When AgAlSiTe2Se2 (P1) is calculated with rSCAN (remark: doubtful: it includes the strain energy of another functional's geometry), the energy difference ΔE with respect to the C2 arrangement having 100% dissimilar-atom pairs is 10.48 meV atom⁻¹.